Simulation summary

Q: What does r²SCAN give for C_Si at the coincidence-site interface between C54 TiSi₂(001) and 3C-SiC(111) terminated by Si (one solute atom per 0.59 nm², matched at 3:7 surface cells, rotated by 10.7°, SiC strained by 1.6% and 1%, with a the shortest axis and c the longest) (remark: not checked against measurements; an idealized interface, with no sites tried inside the SiC; includes a transfer of charge that parted faces wouldn't have)?
A: The free-surface segregation energy from its most stable form, off the lattice sites beside an empty Si site, in bulk TiSi2 (negative if bound) (solute on the SiC fracture surface) is -1.30 eV.

Q: What does PBEsol on r2SCAN+rVV10 geometries give for a slab model of the orthorhombic Pbcn HfO₂ (100) surface (free-standing, 6 cation layers) (indexed on a 4.9 × 5.7 × 5.2 Å cell, at -3% biaxial strain, bare) (remark: not checked against measurements; it may have no barrier to the lower form; only metastable)?
A: The surface energy γ (mean of both faces, relative to the equally strained crystal) is 2.06 J m⁻², the E_rel (ref. bulk m-phase, P21/c, at zero strain) is 765.5 meV per cation and the absolute vacuum-level difference between the two surfaces is 0.25 eV.

Task: estimate the PBEsol on HSE06 geometries result for Sc incorporated on the Mg sublattice complexed with H at an interstitial site in MgO (charge +1, spin 1/2, about C3v symmetry, nucleus: Mg with 6 O at 2.06 to 2.14 Å, 3.62 Å from the atom with the most spin, mean of 6 alike) (remark: this charge is never the stable one; the isotropic part lacks core polarization).
Answer: ²⁵Mg Fermi contact term a_iso -1.22 MHz and anisotropic ²⁵Mg hyperfine coupling constant b (A∥ = a + 2b) -0.15 MHz

Q: What does PBEsol on HSE06 geometries give for a Si dangling bond (backed by one Ge, one O and one Si) with added OH (charge 0; 0.2 Å into the amorphous SiO2 from the Si0.75Ge0.25/SiO2 interface at the channel's upper face; nearest its centre are O at 0.5 Å, H at 1.0 Å and Si at 1.3 Å) in a stack of HfO₂/SiO₂ dielectric stack on the (001) surface of Si₀.₇₅Ge₀.₂₅ constrained in plane to the Si lattice constant (remark: atoms' shifts narrowly missed their lab check; one small model of the interface; the alloy is an ordered stand-in)?
A: The defect-induced initial-state Si 2p CLS of a single atom at 1.3 Å from the centre of the defect is 0.34 eV, the defect-induced initial-state O 1s CLS of a single atom at 2.4 Å from the centre of the defect is 0.05 eV, the initial-state O 1s BE shift due to the defect for the atom with the lower of 2 distinct values 2.7 Å from its center is -0.06 eV, the initial-state O 1s core-level shift (CLS) in binding energy due to the defect for a single atom at 2.7 Å from its centre (higher in value of 2 inequivalent sites there) is 0.26 eV, the defect-induced initial-state Ge 2p CLS of a single atom at 2.9 Å from the centre of the defect is -0.05 eV and the defect-induced initial-state Si 2p CLS of a single atom at 3.1 Å from the centre of the defect is -0.10 eV.

Q: What does rev-vdW-DF2 give for an individual Mg atom on an uncovered TiN(100) substrate (remark: the same calculation in r2SCAN+rVV10 missed its lab check on barriers; the search for paths was incomplete; the program warned about an electronic state)?
A: The E_d (hopping, easiest direction) is 0.199 eV.

Task: estimate the PBEsol on rescaled r2SCAN geometries result for an additional Cl atom in a-Ru₈₀P₂₀ (mean over cells, without zero-point energy) (remark: not checked against measurements; a most stable site has a host atom moved to another place, and a lower one may have been missed; a site's energy may be too low, if the glass itself settled; for H in metallic glasses such barriers are mostly above the measured ones; a learned potential made the glass).
Answer: E_a,diff 2.44 eV

Q: What does r2SCAN+rVV10 on rev-vdW-DF2 geometries give for an ordered monolayer of the phosphonic acid C8H19O3P (R-PO(OH)2 → RPO3H* + ½ H2, R = octyl) on unmodified rhodium (111) (3.22 molecules per nm², 1 per cell) (remark: this kind of calculation missed its lab check; such changes were mostly too negative)?
A: The WF shift vs. uncoated substrate is -1.37 eV.

Task: estimate the harmonic transition-state theory on r2SCAN+rVV10//rev-vdW-DF2 result for the reaction SiCl4* → SiCl3* + Cl* on Si-terminated tetragonal WSi2(112) precovered with 4.0 N(CH3)2 per nm² (1.24 nm² cell) (remark: the same calculation in rev-vdW-DF2 missed its lab check on clean surfaces' barriers; the barrier may be too low, as DFT didn't follow the whole path; may be too fast, as any rise to the separated fragments isn't counted).
Answer: log10(k_1/s⁻¹), forward step, T = 200 °C 2.5, log10(k_1/s⁻¹), forward step, T = 300 °C 4.4, log10(k_1/s⁻¹), forward step, T = 400 °C 5.7 and log₁₀ of the reaction probability per gas-surface collision at 300 °C, without blocking by the layer -8.2

Task: estimate the r2SCAN+rVV10 result for an interstitial H defect in the near-interface region of an amorphous HfO₂/monolayer WS₂ stack (6.0 Å into the amorphous HfO2 from interface 1, bonded to 1 O at charge +1, bonded to 2 Hf at charge -1) (remark: one site in one model; a metastable level in HSE06; the same calculation in HSE06 missed its lab check).
Answer: 0/-1 transition energy above the valence-band top of single-layer WS₂ 1.00 eV

Q: What does DD-RSH-CAM give for Er on Al's site in Al7BN8 in Cm (an ordered alloy, on the 4b site with 4 N neighbours at a mean 1.90 Å) (remark: the carriers may be the host's own; 4f levels left out)?
A: The (2+/0) transition level above the valence band is 1.75 eV and the (2+/0) transition level below the conduction band is 4.15 eV.

Task: estimate the DD-PBE0 on HSE06 geometries result for Pt incorporated on the Ga sublattice in GaN (charge -1, spin 1, about C3v symmetry, nucleus: Ga with 4 N at 1.91 to 1.97 Å, 3.18 Å from the atom with the most spin, mean of 6 alike) (remark: the isotropic part lacks core polarization).
Answer: Fermi contact term for ⁶⁹Ga -11.9 MHz and b(⁶⁹Ga) (axial hf term, A∥ = a + 2b) 0.88 MHz

Q: What does PBEsol on HSE06 geometries give for an O vacancy (charge 0; 2.9 Å into the amorphous Al2O3 from the interface at the Si face (0001) of 4H-SiC; nearest its centre are Al at 1.6 Å, Al at 1.7 Å and Al at 2.2 Å) in a stack of Al2O3 on 4H-SiC(0001) (remark: atoms' shifts narrowly missed their lab check; one small model of the interface)?
A: The defect-induced initial-state Al 2p CLS of a single atom at 3.1 Å from the centre of the defect is -0.13 eV, the initial-state O 1s BE shift due to the defect for the atom with the lower of 2 distinct values 3.2 Å from its center is -0.17 eV, the initial-state O 1s core-level shift (CLS) in binding energy due to the defect for a single atom at 3.2 Å from its centre (higher in value of 2 inequivalent sites there) is 0.10 eV and the defect-induced initial-state O 1s CLS of a single atom at 3.3 Å from the centre of the defect is 0.21 eV.

Q: What does r2SCAN on HSE06 geometries give for vanadium (V, which isn't a vacancy) on Si's site in Si2N2O in Cmc21 (charge -1, spin 1, about C1 symmetry, nucleus: N with 2 Si at 1.67 Å and 1 V at 1.95 Å, 1.95 Å from the atom with the most spin)?
A: The atomic spin population (Voronoi partitioning) is 0.033 electrons.

Task: estimate the r²SCAN result for an O atom (bonded to 1 In and 3 Zn; 3.92 Å from the defect) at interstitial H (charge -1; as a hydroxyl; nearest metals Zn at 2.4 Å, In at 2.5 Å, Zn at 2.6 Å, Zn at 3.0 Å and In at 3.0 Å) in amorphous multicomponent oxide with In, Ga and Zn cations in a mole ratio of 2:1:2 (remark: not checked against measurements; a learned potential made the glass; it may ionize in a larger cell; metals trap two of the electrons, and in HSE06 such forms are almost never as stable as charge +1; includes a lasting rearrangement of the glass; without the cell's charged background, about 0.2 eV higher per unit of positive charge; with the core hole its sign may differ).
Answer: O 1s BE shift (initial state only) vs. mean O BE of the defect-free film 0.42 eV and defect-induced initial-state shift in the O 1s binding energy of the same atom 0.00 eV

Task: estimate the DD-r2SCAN result for N incorporated on the O sublattice complexed with an O vacancy in c-In₂O₃ (net spin 0 μB at charge +3 and 1 μB at charge +2, in a metastable form at charge +2) (remark: one charge is never the lowest (negative U); the pair isn't bound at some charges; the host also self-traps holes; from an extrapolated curve; such barriers missed their lab check, and real ones can be far lower).
Answer: Marcus barrier height for hole trapping at the defect with charge +2 2.10 eV

Q: What does r²SCAN give for layered hexagonal phase of GaN containing magnesium at 4.17% and tin at 4.17% of the cation sites, constrained to stay flat (stress-free, one quasi-random Ga44Mg2Sn2N48 cell) (remark: not checked against measurements)?
A: The cell length a is 3.326 Å and the c is 4.743 Å.